Rh2FeSn [Fm-3m] was studied in r2SCAN, where its Rh-site μ_spin magnitude (incl. SOC) equals 0.31 μ_B and its Fe-site μ_spin magnitude (incl. SOC) equals 3.36 μ_B. Mn2AgAu6 [C2/m] was studied in r2SCAN, where its Mn-site μ_spin magnitude (incl. SOC) equals 4.28 μ_B. TaNbCrFe [F-43m] was studied in r2SCAN, where its Cr-site μ_spin magnitude (incl. SOC) equals 0.25 μ_B and its Fe-site μ_spin magnitude (incl. SOC) equals 1.12 μ_B. Ba2NpVS6 [C2/m] was studied in r2SCAN, where its Np-site μ_spin magnitude (incl. SOC) equals 2.36 μ_B, its V-site μ_spin magnitude (incl. SOC) equals 1.50 μ_B and its total ms (with SOC) equals 3.88 μB per formula unit. PbTiF5 [C2/c] was studied in r2SCAN+U, where its Ti-site μ_spin magnitude (incl. SOC) equals 0.69 μ_B. BaRuTaO6 [P312] was studied in r2SCAN, where its Ru-site μ_spin magnitude (incl. SOC) equals 1.61 μ_B. Ba4LuRe2O12 [R-3m] was studied in r2SCAN, where its Re-site μ_spin magnitude (incl. SOC) equals 0.19 μ_B and its total ms (with SOC) equals 0.92 μB per formula unit. Within r2SCAN+U+rVV10, MnIn2I8 [C2/m] is found to have a Mn-site μ_spin magnitude (incl. SOC) of 4.63 μ_B.